DFT results

r²SCAN+SOC gives TiSnS₃Se(110) surface (Imm2) (15.1 Å film) (remark: doubtful: it includes the strain energy of another functional's geometry) a specific surface energy of 0.29 J/m2.